Computed values

1. AgAlO2, (100) film, about 11 Å thick, with Na for the outermost Ag: HSE06 theoretical VBM–CBM gap 2.23 eV
2. Ca6GeO8 (Fm-3m), neutral Ca vacancy, 30-atom cell: r2SCAN average nearest-neighbor outward relaxation at the defect site 0.123 Å, maximum host-atom displacement Δr_max 0.149 Å
3. Ba2LaTi2O7 (I4/mmm), neutral Ti vacancy, 24-atom cell: PBEsol density of electronic states g(E) within roughly 0.4 eV on either side of the Fermi level 0.510 states/eV per atom
4. Zr2Nb2C3 (R3m), neutral carbon vacancy (site 3 of 3), 28-atom cell: PBEsol density of electronic states g(E) within roughly 0.4 eV on either side of the Fermi level 0.497 states/eV per atom